| Formula | Symmetry | Case | Method | CBM depth below vacuum [eV] |
|---|---|---|---|---|
| MgHgS2 | Pna21 | (100) surface, 14.2 Å film | rSCAN | 4.35 |